We ran r²SCAN+rVV10 with HSE06 band edges on C<sub>As</sub> in Ba<sub>2</sub>MgAs<sub>2</sub> in Cmc2<sub>1</sub>, orthorhombic (4a site at (0, 0.17, 0.71)) and found that its unpaired electrons (charge +1) is 2, its unpaired electrons (charge 0) is 1 and its unpaired electrons (charge -1) is 0.00.